| crystal | space group | system | expt. | functional | remark | result |
|---|---|---|---|---|---|---|
| C in Al40Ga6In2N48 | - | - | - | Our DFT code (r²SCAN, Freysoldt) | - | depth of the transition level between the +1 and −1 charge states 0.924 eV; effective Hubbard U of the defect 0.311 eV; optical ionization energy 2.22 eV |
| niobium disulfide (NbS<sub>2</sub>) | P-6m2 | - | NbS2 (phase not stated): density 4.4 g/cm³ | optB86b-vdW | - | ρ 4.18 g/cc; total density of states (TDOS) at E<sub>F</sub> 0.908 per eV per atom |
| α-rhodium(III) oxide | - | - | optical gap 1.22 eV (corundum, 298 K, indirect, reflectance) | hybrid DFT (HSE06) | - | calculated energy band gap 2.53 eV |
| AuBaSi | Immm | (013) surface plane | - | DFT (r2SCAN) | - | surface energy σ 0.75 J m⁻² |
| NdNi4In | F-43m | compare: mixture | - | RPBE against the same mixture relaxed again | - | RPBE energy relative to the mixture of competing phases 1 meV atom⁻¹ |
| C<sub>3</sub>Ga<sub>2</sub>Ti<sub>4</sub> | R-3m | - | - | DFT (r2SCAN) | - | cell volume per atom 12.8 Å³ per atom |
| Cd primary knock-on atom in GaAs strained by +0.5% | - | - | - | VASP (LDA) | - | displacement threshold T<sub>d</sub> 7.83 eV; knock-on threshold electron energy 308 keV; E<sub>f</sub>(FP) 3.46 eV; return barrier 0.297 eV |
| 1.1 um AlAs (dopant conc. 5E+16 cm-3) | - | - | - | VASP (mBJ) | - | electrical breakdown voltage 34.5 V; electron drift velocity at the breakdown field 0.700 10⁷ cm/s; field giving 10⁴ impact ionizations per hole per centimeter 0.589 MV/cm |
| AcPt | Pm-3m | (211) surface plane | - | DFT (PBE) | - | surface energy σ 0.63 J m⁻² |
| LiBaSb | P-62m | - | - | DFT (r2SCAN) | - | formation energy per atom -1.08 eV atom⁻¹ |
| Nb2TcRhAs2 | P21/m | (10-1) surface | - | PET-MAD (on structures that it relaxed, not DFT) | - | activation energy for dissociative chemisorption of N<sub>2</sub>(g) (ML potential energies and geometries) 0.58 eV; MLIP activation barrier E<sub>a</sub> for dissociation of adsorbed N<sub>2</sub> at MLIP-optimized geometries 1.53 eV |
| Ge, doped with 10^20.18 cm⁻³ Ga, grown at 600 °C | - | - | - | HSE (25% exact exchange in Si, 33% in Ge) defect energies with mass action | in holes, at the solubility limit | base-10 logarithm of the doping limit per cm³ 20.46 |
| calcium azide (Ca(N<sub>3</sub>)<sub>2</sub>) | Fddd | - | - | hybrid DFT (HSE06) | - | calculated direct band gap 4.76 eV |
| GaN: GaN with 1 C, 1 Si and 2 H added, and 1 Ga removed, in charge state +2, structure 1f483f | - | - | - | Our DFT code (PBEsol) | - | ΔE vs. initial structure -0.36 eV |
| CuGaSe2, doped with 10^16 cm⁻³ Na, grown at 950 °C with anion share 1 and copper share 1 | - | - | - | VASP (PBEsol) | in holes, at the solubility limit | base-10 logarithm of the doping limit per cm³ 21.08 |
| Br<sub>6</sub>Na<sub>3</sub>Sc | C2 | - | - | r²SCAN+rVV10 | - | magnetic moment 0.00 Bohr magnetons per atom |
| Li<sub>2</sub>Mo<sub>5</sub>Ni<sub>12</sub> | Immm | (010) surface plane, NSP calculation | - | DFT (r2SCAN) | - | work function φ 3.33 eV |
| AlB2-type NbB2 | P6/mmm | interstitial H | - | DFT (r2SCAN) | - | binding energy (BE) of one additional H atom -2.35 eV; relaxation volume of one H interstitial 3.0 Å^3; change in total magnetization of the cell upon insertion of one H atom 0.00 μ_B |
| iron dioxide (FeO<sub>2</sub>) | P4<sub>2</sub>/mnm | - | - | DFT (r2SCAN) | - | bulk modulus K 139 GPa |
| FHfN | P2<sub>1</sub>/c | (100) surface plane | - | DFT (r2SCAN) | - | surface energy σ 0.90 J m⁻² |
| H\|Si2\|H at −0.7% strain with 15×10¹² electrons per cm² | - | - | - | Quantum ESPRESSO (PBE, charged gate) | - | Stark shift of the band gap -6 meV; gate bias 2.29 V; t<sub>CET</sub> 1.65 nm |
| B2 lanthanum monosulfide | - | (110) surface plane | - | DFT (r2SCAN) | - | surface energy σ 0.84 J m⁻² |
| Al Σ5(310) with two Co | - | - | - | VASP (PBEsol) | - | excess energy per unit grain boundary area -0.179 J m⁻²; work of separation W<sub>sep</sub> 2.28 J m⁻²; grain boundary segregation energy -0.593 eV per solute |
| CuKrI | P4/nmm | - | - | DFT (r2SCAN) | - | optical dielectric constant calculated with r2SCAN 3.37 |